Computed values

BaO₄Ru in P2₁ by r2SCAN meta-GGA => net magnetic moment μ 0.00 μ_B/atom
CsCu₃S₂ in P3̄m1 by HSEsol => net magnetic moment μ 0.00 μ_B/atom
BeClH in C222₁ by r2SCAN+rVV10 => net magnetic moment μ 0.00 μ_B/atom
BaFe(SO4)2 in P-1 by r2SCAN+U (remark: the magnetic order is undecided) => net magnetic moment μ 0.00 μ_B/atom
Li2CoO3 in C2/m by r2SCAN+U => net magnetic moment μ 0.00 μ_B/atom
Cr2Mo2Si2N7 in P-3m1 by r2SCAN meta-GGA => net magnetic moment μ 0.00 μ_B/atom
Na2Au3Al in R-3m by r2SCAN meta-GGA => net magnetic moment μ 0.00 μ_B/atom
CsKNaSb in P-3m1 by DFT (PBE) => net magnetic moment μ 0.00 μ_B/atom
K₄S₈SbSc₃ in C2/m by r2SCAN+rVV10 => net magnetic moment μ 0.00 μ_B/atom
Cs2LiMnCl6 in I4/mmm by r2SCAN+U => net magnetic moment μ 0.40 μ_B/atom
zinc sulfate in C222₁ by DFT (PBE) => net magnetic moment μ 0.00 μ_B/atom
NaFeVO4 in Pc by r2SCAN+U => net magnetic moment μ 0.00 μ_B/atom